DFT results

BrCl3Fr6H2 (Cm, no. 8), (100) in-plane biaxial strain of +1.5% by DFT (PBEsol) -> lowest zone-centre optic mode frequency (negative when imaginary) 21.55 cm-1, average ε∞ 2.875, static refractive index n(0) averaged over directions 1.696
ScIn2AlN4 (Amm2), at 4 GPa by DFT (r2SCAN) -> lowest zone-centre optic mode frequency (negative when imaginary) 85.52 cm-1, direction-averaged lattice contribution to the thermal conductivity at room temperature 57.98 W/m·K, isotropic average of the lattice thermal conductivity tensor at room temperature in the absence of isotopic disorder 58.37 W/m·K
BaGe3Pd (I4mm, no. 107), external pressure of 0.5 GPa by DFT (r2SCAN) -> lowest zone-centre optic mode frequency (negative when imaginary) 99.94 cm-1
AlIn3P3Sb (Pmm2, no. 25), (100) in-plane biaxial strain of +2% by DFT (PBEsol) -> lowest zone-centre optic mode frequency (negative when imaginary) 59.84 cm-1
Si7C (Amm2), on the lattice of Ge7C by PET-OMat-S (machine-learned potential) -> lowest zone-centre optic mode frequency (negative when imaginary) 114.0 cm-1
AsInO8SbY (I-4m2, no. 119) by DFT (r2SCAN) -> lowest zone-centre optic mode frequency (negative when imaginary) 63.65 cm-1, average ε∞ 3.764, static refractive index n(0) averaged over directions 1.940, optical birefringence (extraordinary minus ordinary) 0.135
ordered Mg0.8Zn0.2O (Immm, no. 71) by DFT (PBEsol) -> lowest zone-centre optic mode frequency (negative when imaginary) 136.3 cm-1, average ε∞ 3.531, direction-averaged lattice contribution to the thermal conductivity at room temperature 18.32 W/m·K, isotropic average of the lattice thermal conductivity tensor at room temperature in the absence of isotopic disorder 19.00 W/m·K, static refractive index n(0) averaged over directions 1.879
Ba3HgN2O (P4/mmm, no. 123) by DFT (r2SCAN) -> lowest zone-centre optic mode frequency (negative when imaginary) 52.14 cm-1
CHf6NO (P312, no. 149), -3% [1-100] uniaxial strain by PET-OMAD-S (machine-learned potential) -> lowest zone-centre optic mode frequency (negative when imaginary) 94.43 cm-1
GeSc3Se2 (Immm, no. 71), -3% [100] uniaxial strain by DFT (r2SCAN) -> lowest zone-centre optic mode frequency (negative when imaginary) 111.4 cm-1
AlSbTeZn (R3m, no. 160) by PET-OMAD-S+D3(BJ) (machine-learned potential) -> lowest zone-centre optic mode frequency (negative when imaginary) 42.87 cm-1
Cu2InMg3 (P4/mmm, no. 123), (001) in-plane biaxial strain of -1.5% by DFT (PBEsol) -> lowest zone-centre optic mode frequency (negative when imaginary) 58.94 cm-1
C54 Si2Ti (Fddd, no. 70), -1.2% [100] uniaxial strain by MACE-MPA-0 (machine-learned potential) -> lowest zone-centre optic mode frequency (negative when imaginary) 184.1 cm-1
SrMo2Si2C (P4/mmm) by PET-OMAD-S (machine-learned potential) -> lowest zone-centre optic mode frequency (negative when imaginary) 145.3 cm-1
InPt2SrTi (I-4m2, no. 119), constrained to the SrTiPt2Al lattice by DFT (r2SCAN) -> lowest zone-centre optic mode frequency (negative when imaginary) 80.61 cm-1
Al2In4PSb5 (P3m1, no. 156) by PET-OMAD-S (machine-learned potential) -> lowest zone-centre optic mode frequency (negative when imaginary) 23.70 cm-1
Lu4MgN2Ti2Zn (I4/mmm, no. 139), constrained to the Sc4Ti2MgZnN2 lattice by MACE-MPA-0 (machine-learned potential) -> lowest zone-centre optic mode frequency (negative when imaginary) -46.03 cm-1
Ru3Ta (P63/mmc, no. 194) by hybrid DFT (HSE06) -> lowest zone-centre optic mode frequency (negative when imaginary) 67.00 cm-1
Ag2PbTe4Zn (I-42m, no. 121), external pressure of 3 GPa by PET-OMat-S (machine-learned potential) -> lowest zone-centre optic mode frequency (negative when imaginary) 24.58 cm-1
chalcopyrite-type Sb2SnZn, (001) in-plane biaxial strain of +1.2% by DFT (r2SCAN) -> lowest zone-centre optic mode frequency (negative when imaginary) 50.05 cm-1
HgF2 (Pnma) by optB88-vdW -> lowest zone-centre optic mode frequency (negative when imaginary) 38.92 cm-1
F6Ga2Pd (Fm-3m, no. 225) by DFT (PBEsol) -> lowest zone-centre optic mode frequency (negative when imaginary) -58.67 cm-1, optical birefringence (extraordinary minus ordinary) 0.000
Ba2PbSiZn2 (P-6m2, no. 187), +1.5% shear, axes [1-100] and [11-20] by hybrid DFT (HSE06) -> lowest zone-centre optic mode frequency (negative when imaginary) 50.31 cm-1
Pt3Cu2 (R-3m), at 12 GPa by DFT (r2SCAN) -> lowest zone-centre optic mode frequency (negative when imaginary) 50.65 cm-1
ScInN2 (Pmmn) by DFT (r2SCAN) -> lowest zone-centre optic mode frequency (negative when imaginary) 117.5 cm-1, direction-averaged lattice contribution to the thermal conductivity at room temperature 12.70 W/m·K, isotropic average of the lattice thermal conductivity tensor at room temperature in the absence of isotopic disorder 12.71 W/m·K
ordered BeS0.5Se0.5 (P-4m2, no. 115), external pressure of 8 GPa by DFT (PBEsol) -> lowest zone-centre optic mode frequency (negative when imaginary) 173.6 cm-1, direction-averaged lattice contribution to the thermal conductivity at room temperature 128.4 W/m·K, κL perpendicular to c at room temperature 145.7 W/m·K, lattice thermal conductivity κL along c at room temperature 93.78 W/m·K, isotropic average of the lattice thermal conductivity tensor at room temperature in the absence of isotopic disorder 183.3 W/m·K
Hg3SeTe2 (I-4m2, no. 119), -0.75% [100] uniaxial strain by DFT (r2SCAN) -> lowest zone-centre optic mode frequency (negative when imaginary) 14.55 cm-1
CaCd2ZnTe4 (R3m) by DFT (r2SCAN) -> lowest zone-centre optic mode frequency (negative when imaginary) 15.24 cm-1
LaSe2Tl (R-3m, no. 166), constrained to the SmTlSe2 lattice by DFT (PBEsol) -> lowest zone-centre optic mode frequency (negative when imaginary) 54.20 cm-1
AsNi6Sn (P4/mmm, no. 123) by DFT (PBEsol) -> lowest zone-centre optic mode frequency (negative when imaginary) 114.4 cm-1, phonon contribution to the basal-plane electrical resistivity at room temperature 26.00 μΩ-cm, phonon-limited resistivity along the c axis at room temperature 40.20 μΩ-cm, electron-phonon interaction constant lambda 0.210, electronic mean free path ℓ at room temperature 6.339 nm
Rb2S2Te (Cmc21, no. 36), (001) in-plane biaxial strain of +1% by DFT (r2SCAN) -> lowest zone-centre optic mode frequency (negative when imaginary) 42.26 cm-1, average ε∞ 4.612, static refractive index n(0) averaged over directions 2.148
HfPtZn2 (F-43m, no. 216) by DFT (PBEsol) -> lowest zone-centre optic mode frequency (negative when imaginary) 111.2 cm-1